DFT results

[HLE17] KTaO3 (Pm-3m), neutral H interstitial, 40-atom cell: theoretical max. energy gap near EF = 2.325 eV, theoretical energy of the lowest unoccupied state relative to the highest occupied state = 0.000 eV; vs measured: undoped KTaO3 (Pm-3m): band gap 3.4 eV